Computed values

When intermetallic SrCa2Ga4 (Immm, no. 71) (+1.2% biaxial strain in the (001) plane) is calculated with GGA-PBEsol, the lowest optical-branch frequency at the BZ center (negative for an imaginary mode) is 64.20 1/cm.
We ran SCAN on Ag2 Cd1 S2 Se2 Si1 (Fmm2, no. 42) and found that its effective mass of electrons is 0.16 m_0.
We ran GGA-PBEsol on MgZrPd2 (Fm-3m) and found that its mean density of states in a window of roughly ±0.2 eV centred on EF is 0.648 states/eV per atom, its average Fermi velocity is 5.095 10⁵ m/s, its direction-averaged Drude plasma frequency is 5.398 eV and its bulk resistivity × MFP, directional mean is 9.384 10⁻¹⁶ Ω m².
We ran HSE06+D3(BJ) on zinc nitride (ZnN6) (P21/c, no. 14) (-0.75% uniaxial strain along [010]) and found that its volume is 13.8 Å3/atom.
When intermetallic W2Pt (I4/mcm, no. 140) is calculated with EAM (force field) (remark: without LO-TO splitting), the maximum zone-center phonon frequency (no LO-TO splitting) is 230 1/cm.
We ran GGA-PBEsol on Ba1 Fe2 N1 Si2 (I4/mmm, no. 139) and found that its transverse acoustic velocity vT in polycrystalline form is 2.552 km s⁻¹ and its Debye temperature from elastic constants is 345.5 K.
When ZnAl2O4 spinel (Fd-3m, no. 227) (-2.25% uniaxial strain along [111]) is calculated with r²SCAN, the strain energy is 5.442 meV/atom and the uniaxial tensile stress (negative in compression) is -8.179 GPa.
When Al3InP4 (Cm) is calculated with B3LYP, the calculated energy band gap is 2.98 eV.
We ran r²SCAN+rVV10 on intermetallic TaNi5 (F-43m, no. 216) (+2.4% uniaxial strain along [111]) and found that its mean density of states in a window of roughly ±0.2 eV centred on EF is 0.715 states/eV per atom.
We ran GGA-PBEsol on Co1 Ir3 Sb4 Te4 (R3, no. 146) and found that its K0 is 130 GPa.
We ran LDA+U on chalcopyrite ZnSiN2 (-2% biaxial strain in the (110) plane) and found that its calculated Eg^dir is 3.408 eV.
When Cd2 Mg4 Se1 Te5 (P1, no. 1) is calculated with SevenNet-0 (machine-learned potential), the K0 is 36 GPa.